We ran DFT (PBEsol) on LiPd$_{2}$Sn (Fm$\bar{3}$m) (r2SCAN-relaxed structure) (remark: the lattice has imaginary phonons at 295 K in one or more functionals) and found that its specific Sharvin conductance, (001) plane is 0.908 ×10¹⁵ S/m², its specific Sharvin conductance, (110) plane is 0.898 ×10¹⁵ S/m² and its specific Sharvin conductance, (111) plane is 0.914 ×10¹⁵ S/m².
We ran DFT (PBEsol) on Li2AgSn (F-43m) (r2SCAN structure) and found that its specific Sharvin conductance, (001) plane is 0.616 ×10¹⁵ S/m², its specific Sharvin conductance, (110) plane is 0.612 ×10¹⁵ S/m² and its specific Sharvin conductance, (111) plane is 0.625 ×10¹⁵ S/m².
When Nb2B3 (Cmcm) is calculated with RPBE (remark: not checked against measurements), the specific Sharvin conductance, (001) plane is 0.805 ×10¹⁵ S/m², the specific Sharvin conductance, (100) plane is 0.698 ×10¹⁵ S/m², the specific Sharvin conductance, (010) plane is 0.560 ×10¹⁵ S/m², the specific Sharvin conductance, (110) plane is 0.695 ×10¹⁵ S/m², the specific Sharvin conductance, (101) plane is 0.724 ×10¹⁵ S/m² and the specific Sharvin conductance, (011) plane is 0.802 ×10¹⁵ S/m².
When Sc2Ni2In (P4/mbm) (r2SCAN structure) is calculated with DFT (PBEsol), the specific Sharvin conductance, (001) plane is 0.524 ×10¹⁵ S/m², the specific Sharvin conductance, (100) plane is 0.348 ×10¹⁵ S/m², the specific Sharvin conductance, (110) plane is 0.336 ×10¹⁵ S/m², the specific Sharvin conductance, (101) plane is 0.536 ×10¹⁵ S/m² and the specific Sharvin conductance, (111) plane is 0.527 ×10¹⁵ S/m².
We ran DFT (PBEsol) on PdSbTe (P213) (r2SCAN structure) and found that its specific Sharvin conductance, (001) plane is 0.400 ×10¹⁵ S/m², its specific Sharvin conductance, (110) plane is 0.365 ×10¹⁵ S/m² and its specific Sharvin conductance, (111) plane is 0.370 ×10¹⁵ S/m².
We ran DFT (r2SCAN) on Ca$_{2}$In (Pnma) (r2SCAN-relaxed structure, b < a < c) and found that its specific Sharvin conductance, (001) plane is 0.140 ×10¹⁵ S/m², its specific Sharvin conductance, (100) plane is 0.206 ×10¹⁵ S/m², its specific Sharvin conductance, (010) plane is 0.217 ×10¹⁵ S/m², its specific Sharvin conductance, (110) plane is 0.206 ×10¹⁵ S/m², its specific Sharvin conductance, (101) plane is 0.181 ×10¹⁵ S/m² and its specific Sharvin conductance, (011) plane is 0.200 ×10¹⁵ S/m².
We ran DFT (PBEsol) on beta-tungsten monoboride (Cmcm) (relaxed using the r2SCAN functional, c the shortest axis and b the longest) and found that its specific Sharvin conductance, (001) plane is 1.24 ×10¹⁵ S/m², its specific Sharvin conductance, (100) plane is 0.958 ×10¹⁵ S/m², its specific Sharvin conductance, (010) plane is 1.01 ×10¹⁵ S/m², its specific Sharvin conductance, (110) plane is 0.977 ×10¹⁵ S/m², its specific Sharvin conductance, (101) plane is 1.08 ×10¹⁵ S/m² and its specific Sharvin conductance, (011) plane is 1.20 ×10¹⁵ S/m².
When Heusler LaAg$_{2}$In (r2SCAN-relaxed structure) is calculated with DFT (r2SCAN) (remark: the lattice has imaginary phonons at 295 K in one or more functionals), the specific Sharvin conductance, (001) plane is 0.390 ×10¹⁵ S/m², the specific Sharvin conductance, (110) plane is 0.391 ×10¹⁵ S/m² and the specific Sharvin conductance, (111) plane is 0.405 ×10¹⁵ S/m².